DFT results

DFT-PBEsol predicts that cubic lutetium mercury sulfide Lu2HgS4 (space group Fd-3m) has an atomic volume of 23.6 A^3/atom. DFT-PBEsol predicts that tetragonal barium palladium antimonide BaPd2Sb2 (space group P4/mmm) (+2% biaxial (001) strain at constant perpendicular cell length) has a mean nearest-neighbour (NN) spacing of 2.903 angstrom, a shortest Sb–neighbor distance in the first coordination shell of 2.728 angstrom and a distance from Sb to its farthest first-shell neighbor of 3.143 angstrom.